Calculated properties

* GaAl₃Sb₃As (Pmm2): BEEF-vdW lowest zone-center optical phonon frequency (negative if imaginary) 59.26 1/cm
* AgInSn₂ (P4/mmm), +4.5% shear strain between [100] and [001]: PBEsol lowest zone-center optical phonon frequency (negative if imaginary) 38.00 1/cm